At the rev-vdW-DF2 level, CH2C(O)CHC(CH)O adsorbed on Ru(0001) shows a nearest-neighbour C_ads–Ru_surf distance of 2.04 angstrom, a nearest-neighbour O_ads–Ru_surf distance of 2.05 angstrom, a length of the longest C-C bond within the adsorbed species of 1.48 angstrom and a maximum C–O bond distance in the adsorbate of 1.36 angstrom.